First-principles data

Crystal  System  Method  Length of the new Mo-O bond in the product [Å]
Cu2O(100) model of the Cu native oxide, with 5.6 bridging OH sites per nm²  reaction O-H* + MoO2Br2 → O-MoO2Br* + HBr, simulation cell cross-section 1.43 nm²  r²SCAN+rVV10  1.85
α-cristobalite SiO2(101) with 4.9 single silanols per nm²  reaction O-H* + MoOCl4 → O-MoOCl3* + HCl, 1.63 nm² cell  r²SCAN+rVV10  1.87